DFT results

Q: What does PBE+D3(BJ) give for indium monosulfide [No. 187]?
A: The minimum optical phonon frequency ω<sub>min</sub> at the Γ point (imaginary modes negative) is 21.78 1/cm.

Q: What does DFT (PBE) give for Al<sub>2</sub>AsP [No. 115] (+3% uniaxial strain along [001])?
A: The volume is 22.6 Å³ per atom.

Task: estimate the PBE+D3(BJ) result for TaWMo<sub>2</sub>Se<sub>8</sub> [No. 25] (+1% biaxial strain in the (010) plane).
Answer: cell parameter a 3.351 Å, lattice parameter b 12.58 Å, c 5.811 Å, D<sub>calc</sub> 8.056 g/cm^3, mean nearest-neighbour (NN) spacing 2.547 Å and d<sub>min</sub>(W–first shell) 2.542 Å

Task: estimate the BLYP result for Au<sub>2</sub>ZnSnO<sub>4</sub> [No. 164].
Answer: electronic density of states near the Fermi level (within about 0.2 eV) 0.608 states/eV per atom

Task: estimate the PET-OMat-S+D3(BJ) (machine-learned potential) result for In<sub>2</sub>TeSe [No. 160].
Answer: Hill-averaged shear modulus G<sub>H</sub> 14.12 GPa, VRH Young's modulus 35.62 GPa, elastic stiffness coefficient c<sub>11</sub> 55.54 GPa, elastic stiffness coefficient c<sub>12</sub> 19.86 GPa, elastic stiffness coefficient c<sub>13</sub> 11.42 GPa and elastic stiffness coefficient c<sub>33</sub> 35.38 GPa

Task: estimate the DFT (PBE) result for a 2D sheet of Hf<sub>2</sub>ZrS<sub>5</sub>Se.
Answer: m<sub>h</sub>* (harmonic average over directions) 0.237 m_0

Task: estimate the DFT (r2SCAN) result for monoclinic iron phosphate.
Answer: net spin moment 0.00 Bohr magnetons per atom

Task: estimate the Stillinger-Weber (force field) result for Hg<sub>4</sub>ZnSeTe<sub>4</sub> [No. 82].
Answer: K<sub>0</sub> 46 GPa

Task: estimate the DFT (PBEsol) result for Ni<sub>4</sub>GeSi<sub>3</sub> [No. 146] (+1% biaxial strain in the (0001) plane).
Answer: cell parameter a 6.427 Å, c 7.814 Å, D<sub>calc</sub> 6.981 g/cm^3, mean nearest-neighbour (NN) spacing 2.366 Å, d<sub>min</sub>(Ni–first shell) 2.355 Å and maximum distance from Ni to its first-shell neighbors 2.845 Å

Task: estimate the HSE06@PBE result for a 2D sheet of Hf<sub>2</sub>ZrS<sub>6</sub> (+1% biaxial strain in its plane).
Answer: theoretical E<sub>g</sub>^dir 2.366 eV

Q: What does DFT (PBE) give for Ag<sub>2</sub>Cu<sub>2</sub>OS [No. 35] (-1% uniaxial strain along [100])?
A: The cell parameter a is 6.237 Å, the lattice parameter b is 7.717 Å, the c is 4.761 Å, the D<sub>calc</sub> is 5.665 g/cm^3, the mean nearest-neighbour (NN) spacing is 1.990 Å and the d<sub>min</sub>(S–first shell) is 2.119 Å.

Task: estimate the DFT (r2SCAN) result for InRuF<sub>4</sub> [No. 215].
Answer: net spin moment 0.58 Bohr magnetons per atom